First-principles data

Formula	Symmetry	experiment	Theory	Remark	Formation energy from the elements [eV atom⁻¹]
Mg4SiGeO8	F-43m	-	PBEsol	-	-2.7
Li2SiS3	Cc	-	HSE06	-	-1.2
K3OI	Pm-3m	-	HSE06	-	-1.3
IrCu2Al	I4/mmm	-	HSE06	-	-0.3
Mg2Hg2ZnS5	Cm	-	PET-OMat-S (machine-learned potential)	-	-0.8
Pd2GeSi	P4mm	-	rSCAN	doubtful: it includes the strain energy of another functional's geometry	-0.4
BaO2	I41/amd	BaO2 (I4/mmm): formation enthalpy = -629.7 kJ/mol (298 K)	HSE06	doubtful: it includes the strain energy of another functional's geometry	-0.5
NaLi2O3	R32	-	RPA@r²SCAN	-	-1.4
SrAl4S7	C2/c	-	HSE06	-	-1.4
Sc3Ru2Cu	Cmmm	-	PET-OMat-S (machine-learned potential)	-	-0.5
RbKIn2PbSn	Imm2	-	LDA	doubtful: it includes the strain energy of another functional's geometry	-0.2
Mg3Co2Cu	Cmmm	-	vdW-DF-cx	-	0.2